Calculated properties

## hexagonal HfNbN₂ (P6̄m2, #187)
rSCAN results
calculated energy band gap: 0.00 eV

## orthorhombic Ti₂NbCN₂ (Imm2, #44), (010) slab, 6.4 Å slab
GGA-PBEsol results
calculated energy band gap: 0.00 eV